Calculated properties

Be₂Al₃As₃Te₂ (Imm2, #44), (1 0 0) face / r2SCAN (remark: on (100), with the saddle 0.81 eV below the gas) / r2SCAN activation energy for NH₃ dissociation from the gas phase: 0.00 eV
CsLiS (P4/nmm, #129), (0 0 1) face / r2SCAN+rVV10 / γ_surf: 0.18 J/m2
CaFe₄Pt₂ (P4₂/mnm, #136) / r2SCAN / mean atomic volume: 16.2 Å³/atom
LiPr₂SbO₆ (P2₁/c, #14), (1 0 -1) face / r2SCAN / γ_surf: 1.15 J/m2
Nb₃Cu₂Pb₂ (I4/mmm, #139) / r2SCAN / G-modulus: 14 GPa / Young modulus: 38 GPa
vacancy-ordered double perovskite rubidium hexaiodoplatinate(IV), (5 1 1) face / r2SCAN (remark: perhaps lowered by a distortion) / γ_surf: 0.14 J/m2
AlMo(PO₄)₃ (P2₁/c, #14), (0 0 1) face / r2SCAN / γ_surf: 0.44 J/m2
Re₃C₂ (R-3m, #166) / r2SCAN / density: 17.74 g/cc / energy relative to competing phases: 127 meV/atom / cohesive energy per atom: 7.52 eV per atom / DOS at EF: 0.28 per eV per atom
Be₄AlSi₂C₄N (P3m1, #156) / r2SCAN / mean atomic volume: 8.6 Å³/atom
YIrTe₄ (Pnma, #62) / r2SCAN+rVV10 / ΔHf: -0.77 eV per atom
Li₈Th₃ZrTe₁₂ (P2, #3) / r2SCAN / ΔHf: -1.24 eV per atom
Fe₃Cd (P4₂/mcm, #132) / r2SCAN / density: 8.32 g/cc / energy relative to competing phases: 183 meV/atom / cohesive energy per atom: 3.58 eV per atom / DOS at EF: 0.69 per eV per atom
Er₃SiSe₂ (Immm, #71) / r2SCAN (remark: 4f moments left out) / total magnetic moment per atom: 0.00 μB/atom
Sc₂SnO₅ (Pnnm, #58) / r2SCAN / mean atomic volume: 15.6 Å³/atom
KLiSi₁₀O₂₁ (P2/c, #13) / r2SCAN+rVV10 / average surface energy of the equilibrium crystal shape: 0.48 J/m2 / relative area of the most exposed facet family in the Wulff construction: 41 % / degree of flatness of the equilibrium particle shape: 2.7 / elongation of the Wulff shape: 2.32 / sphericity of the Wulff shape: 0.64 / formation energy of a 5-nanometer particle: -2.881 eV per atom
Al₈NbMo₃N₁₆H₈ (P-3m1, #164) / r2SCAN / mean atomic volume: 10.6 Å³/atom
ScZr2N3 (P-3m1) / r2SCAN / mean atomic volume: 11.8 Å³/atom
MgB₂C₂ (Pmc2₁, #26) / r2SCAN / ΔHf: -0.19 eV per atom
Ni2V8O15 (C2/c) / r2SCAN / ΔHf: -2.43 eV per atom
Ca₄Al₂Sb₂Te₃ (R-3m, #166) / HSE06 / computed direct band gap: 1.54 eV / computed SOC-corrected band gap: 0.90 eV
Ca₆Cu₅AuBiP₅ (P-62m, #189) / r2SCANh / mean atomic volume: 19.9 Å³/atom
La₃Y₂Hf₅N₁₀ (R-3m, #166) / r2SCAN / density: 9.83 g/cc / energy relative to competing phases: -12 meV/atom / cohesive energy per atom: 6.86 eV per atom / DOS at EF: 0.24 per eV per atom
YbAl₂Se₄ (Cccm, #66) / r2SCAN+rVV10 / density: 5.26 g/cc / energy relative to competing phases: 12 meV/atom / cohesive energy per atom: 4.29 eV per atom
TaV₃SiTe₄ (Ama2, #40) / PBEsol / G-modulus: 12 GPa / Young modulus: 30 GPa